First-principles data

TiMoN$_{2}$ in P$\bar{3}$m1 (at the lattice parameters of ZrMoN$_{2}$) was studied in LDA, where its average Fermi velocity equals 3.429 10⁵ m/s.